Relaxed structures from a DFT study of the solute Fe on the (111) surface of Pt (Fm-3m); unreconstructed, with the B step (close-packed, with a triangular microfacet), on the vicinal (332) surface with terraces 12.8 Å wide, one Fe per 8.3 Å of step

They can include metastable forms, forms that only their symmetry keeps from distorting, and reference structures, such as a clean host or a free molecule. Many lattices were held, and may come from another functional.

A slab (1 Fe and 80 Pt atoms, net moment 5.1 μB), relaxed in PBEsol with the first 39 atoms held:
81
Lattice="8.3082 0 0 0 12.9896 0 0 0 24.9" pbc="T T F"
Pt 1.385 8.266 5.522
Pt 4.154 8.266 5.522
Pt 6.923 8.266 5.522
Pt 0 10.628 5.94
Pt 2.769 10.628 5.94
Pt 5.539 10.628 5.94
Pt 1.385 0 6.357
Pt 4.154 0 6.357
Pt 6.923 0 6.357
Pt 0 2.362 6.775
Pt 2.769 2.362 6.775
Pt 5.539 2.362 6.775
Pt 1.385 4.723 7.192
Pt 4.154 4.723 7.192
Pt 6.923 4.723 7.192
Pt 0 7.085 7.61
Pt 2.769 7.085 7.61
Pt 5.539 7.085 7.61
Pt 1.385 9.447 8.027
Pt 4.154 9.447 8.027
Pt 6.923 9.447 8.027
Pt 0 11.809 8.445
Pt 2.769 11.809 8.445
Pt 5.539 11.809 8.445
Pt 1.385 1.181 8.862
Pt 4.154 1.181 8.862
Pt 6.923 1.181 8.862
Pt 0 3.543 9.28
Pt 2.769 3.543 9.28
Pt 5.539 3.543 9.28
Pt 1.385 5.904 9.697
Pt 4.154 5.904 9.697
Pt 6.923 5.904 9.697
Pt 0 8.266 10.115
Pt 2.769 8.266 10.115
Pt 5.539 8.266 10.115
Pt 1.385 10.628 10.533
Pt 4.154 10.628 10.533
Pt 6.923 10.628 10.533
Pt 0 0.006 10.933
Pt 2.766 0.014 10.911
Pt 5.543 0.014 10.911
Pt 1.383 2.412 11.347
Pt 4.154 2.41 11.339
Pt 6.925 2.412 11.347
Pt 0 4.816 11.784
Pt 2.768 4.811 11.781
Pt 5.54 4.811 11.781
Pt 1.38 7.117 12.258
Pt 4.154 7.108 12.263
Pt 6.928 7.117 12.258
Pt 0 9.467 12.647
Pt 2.768 9.451 12.605
Pt 5.54 9.451 12.605
Pt 1.372 11.796 13.018
Pt 4.154 11.808 12.972
Pt 6.936 11.796 13.018
Pt 0 1.181 13.383
Pt 2.767 1.17 13.372
Pt 5.541 1.17 13.372
Pt 1.384 3.586 13.76
Pt 4.154 3.574 13.754
Pt 6.924 3.586 13.76
Pt 0 6.088 14.474
Pt 2.768 6.066 14.457
Pt 5.54 6.066 14.457
Pt 1.371 8.405 14.774
Pt 4.154 8.386 14.762
Pt 6.937 8.405 14.774
Fe 0 10.671 14.993
Pt 2.743 10.659 15.109
Pt 5.565 10.659 15.109
Pt 1.366 12.933 15.497
Pt 4.154 12.938 15.489
Pt 6.942 12.933 15.497
Pt 0 2.226 15.891
Pt 2.771 2.232 15.891
Pt 5.538 2.232 15.891
Pt 1.383 4.515 16.186
Pt 4.154 4.508 16.179
Pt 6.926 4.515 16.186

A slab (1 Fe and 80 Pt atoms, net moment 5.3 μB), relaxed in PBEsol with the first 39 atoms held:
81
Lattice="8.3082 0 0 0 12.9896 0 0 0 24.9" pbc="T T F"
Pt 1.385 8.266 5.522
Pt 4.154 8.266 5.522
Pt 6.923 8.266 5.522
Pt 0 10.628 5.94
Pt 2.769 10.628 5.94
Pt 5.539 10.628 5.94
Pt 1.385 0 6.357
Pt 4.154 0 6.357
Pt 6.923 0 6.357
Pt 0 2.362 6.775
Pt 2.769 2.362 6.775
Pt 5.539 2.362 6.775
Pt 1.385 4.723 7.192
Pt 4.154 4.723 7.192
Pt 6.923 4.723 7.192
Pt 0 7.085 7.61
Pt 2.769 7.085 7.61
Pt 5.539 7.085 7.61
Pt 1.385 9.447 8.027
Pt 4.154 9.447 8.027
Pt 6.923 9.447 8.027
Pt 0 11.809 8.445
Pt 2.769 11.809 8.445
Pt 5.539 11.809 8.445
Pt 1.385 1.181 8.862
Pt 4.154 1.181 8.862
Pt 6.923 1.181 8.862
Pt 0 3.543 9.28
Pt 2.769 3.543 9.28
Pt 5.539 3.543 9.28
Pt 1.385 5.904 9.697
Pt 4.154 5.904 9.697
Pt 6.923 5.904 9.697
Pt 0 8.266 10.115
Pt 2.769 8.266 10.115
Pt 5.539 8.266 10.115
Pt 1.385 10.628 10.533
Pt 4.154 10.628 10.533
Pt 6.923 10.628 10.533
Pt 0 0.02 10.922
Pt 2.768 0.014 10.917
Pt 5.54 0.014 10.917
Pt 1.384 2.424 11.349
Pt 4.154 2.412 11.344
Pt 6.925 2.424 11.349
Pt 0 4.829 11.808
Pt 2.768 4.813 11.78
Pt 5.54 4.813 11.78
Pt 1.373 7.104 12.283
Pt 4.154 7.099 12.264
Pt 6.935 7.104 12.283
Pt 2.769 9.442 12.603
Pt 5.539 9.442 12.603
Pt 0 9.456 12.602
Pt 1.384 11.812 12.985
Pt 4.154 11.797 12.974
Pt 6.924 11.812 12.985
Pt 0 1.196 13.376
Pt 2.77 1.174 13.366
Pt 5.538 1.174 13.366
Pt 4.154 3.592 13.749
Pt 1.38 3.604 13.769
Pt 6.928 3.604 13.769
Fe 0 6.004 14.386
Pt 2.719 6.047 14.454
Pt 5.59 6.047 14.454
Pt 1.356 8.332 14.754
Pt 4.154 8.34 14.754
Pt 6.952 8.332 14.754
Pt 0 10.642 15.113
Pt 2.778 10.654 15.116
Pt 5.531 10.654 15.116
Pt 1.381 12.955 15.499
Pt 4.154 12.955 15.498
Pt 6.927 12.955 15.499
Pt 0 2.25 15.889
Pt 2.775 2.253 15.866
Pt 5.533 2.253 15.866
Pt 4.154 4.545 16.172
Pt 1.343 4.554 16.191
Pt 6.966 4.554 16.191

A slab (1 Fe and 80 Pt atoms, net moment 4.5 μB), relaxed in PBEsol with the first 39 atoms held:
81
Lattice="8.3082 0 0 0 12.9896 0 0 0 24.9" pbc="T T F"
Pt 1.385 8.266 5.522
Pt 4.154 8.266 5.522
Pt 6.923 8.266 5.522
Pt 0 10.628 5.94
Pt 2.769 10.628 5.94
Pt 5.539 10.628 5.94
Pt 1.385 0 6.357
Pt 4.154 0 6.357
Pt 6.923 0 6.357
Pt 0 2.362 6.775
Pt 2.769 2.362 6.775
Pt 5.539 2.362 6.775
Pt 1.385 4.723 7.192
Pt 4.154 4.723 7.192
Pt 6.923 4.723 7.192
Pt 0 7.085 7.61
Pt 2.769 7.085 7.61
Pt 5.539 7.085 7.61
Pt 1.385 9.447 8.027
Pt 4.154 9.447 8.027
Pt 6.923 9.447 8.027
Pt 0 11.809 8.445
Pt 2.769 11.809 8.445
Pt 5.539 11.809 8.445
Pt 1.385 1.181 8.862
Pt 4.154 1.181 8.862
Pt 6.923 1.181 8.862
Pt 0 3.543 9.28
Pt 2.769 3.543 9.28
Pt 5.539 3.543 9.28
Pt 1.385 5.904 9.697
Pt 4.154 5.904 9.697
Pt 6.923 5.904 9.697
Pt 0 8.266 10.115
Pt 2.769 8.266 10.115
Pt 5.539 8.266 10.115
Pt 1.385 10.628 10.533
Pt 4.154 10.628 10.533
Pt 6.923 10.628 10.533
Pt 0 0.019 10.917
Pt 2.769 0.019 10.917
Pt 5.539 0.018 10.92
Pt 1.385 2.415 11.338
Pt 4.156 2.417 11.346
Pt 6.922 2.417 11.346
Pt 0.008 4.801 11.79
Pt 2.762 4.801 11.79
Pt 5.539 4.807 11.782
Pt 1.385 7.097 12.277
Pt 4.152 7.101 12.254
Pt 6.926 7.101 12.254
Pt 0.001 9.446 12.602
Pt 2.769 9.446 12.602
Pt 5.539 9.447 12.601
Pt 1.385 11.818 12.978
Pt 4.153 11.812 12.979
Pt 6.925 11.812 12.979
Pt 0.003 1.197 13.369
Pt 2.767 1.197 13.369
Pt 5.539 1.188 13.376
Pt 1.385 3.624 13.825
Pt 4.155 3.595 13.773
Pt 6.922 3.595 13.773
Pt 0.021 6.03 14.509
Pt 2.748 6.03 14.509
Pt 5.539 6.045 14.458
Pt 1.385 8.362 14.773
Pt 4.153 8.352 14.762
Pt 6.925 8.352 14.762
Pt 5.539 10.647 15.116
Pt 0.003 10.658 15.11
Pt 2.766 10.658 15.11
Pt 1.385 12.976 15.492
Pt 4.158 12.952 15.489
Pt 6.919 12.952 15.489
Pt 5.539 2.249 15.888
Pt 0.017 2.287 15.874
Pt 2.752 2.287 15.874
Fe 1.385 4.506 16.128
Pt 4.142 4.523 16.215
Pt 6.935 4.523 16.215

A slab (1 Fe and 81 Pt atoms, net moment 4.5 μB), relaxed in PBEsol with the first 39 atoms held:
82
Lattice="8.3082 0 0 0 12.9896 0 0 0 24.9" pbc="T T F"
Pt 1.385 8.266 5.522
Pt 4.154 8.266 5.522
Pt 6.923 8.266 5.522
Pt 0 10.628 5.94
Pt 2.769 10.628 5.94
Pt 5.539 10.628 5.94
Pt 1.385 0 6.357
Pt 4.154 0 6.357
Pt 6.923 0 6.357
Pt 0 2.362 6.775
Pt 2.769 2.362 6.775
Pt 5.539 2.362 6.775
Pt 1.385 4.723 7.192
Pt 4.154 4.723 7.192
Pt 6.923 4.723 7.192
Pt 0 7.085 7.61
Pt 2.769 7.085 7.61
Pt 5.539 7.085 7.61
Pt 1.385 9.447 8.027
Pt 4.154 9.447 8.027
Pt 6.923 9.447 8.027
Pt 0 11.809 8.445
Pt 2.769 11.809 8.445
Pt 5.539 11.809 8.445
Pt 1.385 1.181 8.862
Pt 4.154 1.181 8.862
Pt 6.923 1.181 8.862
Pt 0 3.543 9.28
Pt 2.769 3.543 9.28
Pt 5.539 3.543 9.28
Pt 1.385 5.904 9.697
Pt 4.154 5.904 9.697
Pt 6.923 5.904 9.697
Pt 0 8.266 10.115
Pt 2.769 8.266 10.115
Pt 5.539 8.266 10.115
Pt 1.385 10.628 10.533
Pt 4.154 10.628 10.533
Pt 6.923 10.628 10.533
Pt 2.769 0.006 10.919
Pt 5.542 0.011 10.925
Pt 8.305 0.011 10.925
Pt 1.381 2.393 11.334
Pt 4.158 2.393 11.334
Pt 6.923 2.412 11.35
Pt 0.003 4.809 11.777
Pt 2.769 4.787 11.755
Pt 5.536 4.809 11.777
Pt 1.369 7.139 12.231
Pt 4.169 7.139 12.231
Pt 6.923 7.124 12.253
Pt 0.014 9.45 12.641
Pt 5.525 9.45 12.641
Pt 2.769 9.439 12.653
Pt 1.39 11.809 12.991
Pt 4.149 11.809 12.991
Pt 6.923 11.801 12.986
Pt 2.769 1.182 13.376
Pt 5.543 1.182 13.386
Pt 8.304 1.182 13.386
Pt 1.371 3.57 13.766
Pt 4.168 3.57 13.766
Pt 6.923 3.603 13.764
Pt 2.769 5.978 14.226
Pt 5.555 6.071 14.422
Pt 8.292 6.071 14.422
Pt 6.923 8.391 14.788
Pt 1.388 8.341 14.927
Pt 4.151 8.341 14.927
Pt 0.009 10.674 15.144
Pt 2.769 10.675 15.142
Pt 5.529 10.674 15.144
Pt 1.384 0.003 15.511
Pt 4.155 0.003 15.511
Pt 6.923 12.97 15.504
Pt 0.006 2.298 15.889
Pt 2.769 2.309 15.88
Pt 5.533 2.298 15.889
Pt 6.923 4.56 16.204
Pt 1.399 4.65 16.224
Pt 4.14 4.65 16.224
Fe 2.769 6.858 16.479

A slab (1 Fe and 81 Pt atoms, net moment 5 μB), relaxed in PBEsol with the first 39 atoms held:
82
Lattice="8.3082 0 0 0 12.9896 0 0 0 24.9" pbc="T T F"
Pt 1.385 8.266 5.522
Pt 4.154 8.266 5.522
Pt 6.923 8.266 5.522
Pt 0 10.628 5.94
Pt 2.769 10.628 5.94
Pt 5.539 10.628 5.94
Pt 1.385 0 6.357
Pt 4.154 0 6.357
Pt 6.923 0 6.357
Pt 0 2.362 6.775
Pt 2.769 2.362 6.775
Pt 5.539 2.362 6.775
Pt 1.385 4.723 7.192
Pt 4.154 4.723 7.192
Pt 6.923 4.723 7.192
Pt 0 7.085 7.61
Pt 2.769 7.085 7.61
Pt 5.539 7.085 7.61
Pt 1.385 9.447 8.027
Pt 4.154 9.447 8.027
Pt 6.923 9.447 8.027
Pt 0 11.809 8.445
Pt 2.769 11.809 8.445
Pt 5.539 11.809 8.445
Pt 1.385 1.181 8.862
Pt 4.154 1.181 8.862
Pt 6.923 1.181 8.862
Pt 0 3.543 9.28
Pt 2.769 3.543 9.28
Pt 5.539 3.543 9.28
Pt 1.385 5.904 9.697
Pt 4.154 5.904 9.697
Pt 6.923 5.904 9.697
Pt 0 8.266 10.115
Pt 2.769 8.266 10.115
Pt 5.539 8.266 10.115
Pt 1.385 10.628 10.533
Pt 4.154 10.628 10.533
Pt 6.923 10.628 10.533
Pt 0.001 0.013 10.928
Pt 2.769 0.013 10.928
Pt 5.539 0.016 10.908
Pt 4.151 2.409 11.34
Pt 6.926 2.409 11.34
Pt 1.385 2.405 11.353
Pt 0.001 4.812 11.779
Pt 2.768 4.812 11.779
Pt 5.539 4.808 11.778
Pt 1.385 7.125 12.259
Pt 4.151 7.117 12.25
Pt 6.927 7.117 12.25
Pt 0 9.463 12.625
Pt 2.769 9.463 12.625
Pt 5.539 9.456 12.609
Pt 1.385 11.8 13.022
Pt 4.153 11.808 12.995
Pt 6.924 11.808 12.995
Pt 0.006 1.168 13.397
Pt 2.764 1.168 13.397
Pt 5.539 1.172 13.369
Pt 1.385 3.584 13.762
Pt 4.15 3.577 13.755
Pt 6.927 3.577 13.755
Pt 5.539 6.042 14.434
Pt 0.003 6.055 14.449
Pt 2.767 6.055 14.449
Pt 4.167 8.339 14.779
Pt 6.91 8.339 14.779
Pt 1.385 8.359 14.794
Pt 5.539 10.649 15.147
Pt 2.849 10.613 15.179
Pt 8.229 10.613 15.179
Pt 4.168 12.966 15.52
Pt 6.909 12.966 15.52
Pt 1.385 0.017 15.581
Pt 2.782 2.259 15.909
Pt 5.539 2.251 15.892
Pt 8.296 2.259 15.909
Pt 1.385 4.527 16.196
Pt 4.156 4.528 16.192
Pt 6.922 4.528 16.192
Fe 1.385 11.077 16.986

A slab (1 Fe and 81 Pt atoms, net moment 4.7 μB), relaxed in PBEsol with the first 39 atoms held:
82
Lattice="8.3082 0 0 0 12.9896 0 0 0 24.9" pbc="T T F"
Pt 1.385 8.266 5.522
Pt 4.154 8.266 5.522
Pt 6.923 8.266 5.522
Pt 0 10.628 5.94
Pt 2.769 10.628 5.94
Pt 5.539 10.628 5.94
Pt 1.385 0 6.357
Pt 4.154 0 6.357
Pt 6.923 0 6.357
Pt 0 2.362 6.775
Pt 2.769 2.362 6.775
Pt 5.539 2.362 6.775
Pt 1.385 4.723 7.192
Pt 4.154 4.723 7.192
Pt 6.923 4.723 7.192
Pt 0 7.085 7.61
Pt 2.769 7.085 7.61
Pt 5.539 7.085 7.61
Pt 1.385 9.447 8.027
Pt 4.154 9.447 8.027
Pt 6.923 9.447 8.027
Pt 0 11.809 8.445
Pt 2.769 11.809 8.445
Pt 5.539 11.809 8.445
Pt 1.385 1.181 8.862
Pt 4.154 1.181 8.862
Pt 6.923 1.181 8.862
Pt 0 3.543 9.28
Pt 2.769 3.543 9.28
Pt 5.539 3.543 9.28
Pt 1.385 5.904 9.697
Pt 4.154 5.904 9.697
Pt 6.923 5.904 9.697
Pt 0 8.266 10.115
Pt 2.769 8.266 10.115
Pt 5.539 8.266 10.115
Pt 1.385 10.628 10.533
Pt 4.154 10.628 10.533
Pt 6.923 10.628 10.533
Pt 0 0.014 10.936
Pt 2.77 0.018 10.921
Pt 5.539 0.018 10.921
Pt 1.385 2.406 11.348
Pt 4.154 2.41 11.336
Pt 6.923 2.406 11.348
Pt 0 4.804 11.779
Pt 2.769 4.804 11.78
Pt 5.539 4.804 11.78
Pt 1.381 7.116 12.249
Pt 6.927 7.116 12.249
Pt 4.154 7.111 12.251
Pt 0 9.471 12.629
Pt 2.768 9.46 12.603
Pt 5.54 9.46 12.603
Pt 1.38 11.812 13.01
Pt 4.154 11.812 12.988
Pt 6.928 11.812 13.01
Pt 0 1.166 13.412
Pt 2.762 1.167 13.393
Pt 5.546 1.167 13.393
Pt 1.379 3.572 13.761
Pt 4.154 3.567 13.756
Pt 6.929 3.572 13.761
Pt 0 6.049 14.446
Pt 2.769 6.045 14.437
Pt 5.539 6.045 14.437
Pt 1.397 8.345 14.77
Pt 6.912 8.345 14.77
Pt 4.154 8.354 14.768
Pt 2.782 10.638 15.129
Pt 5.526 10.638 15.129
Pt 0 10.576 15.195
Pt 4.154 12.953 15.528
Pt 1.469 12.969 15.587
Pt 6.839 12.969 15.587
Pt 0 2.235 15.924
Pt 2.78 2.261 15.91
Pt 5.528 2.261 15.91
Pt 1.382 4.522 16.192
Pt 4.154 4.533 16.193
Pt 6.926 4.522 16.192
Fe 0 11.946 17.144
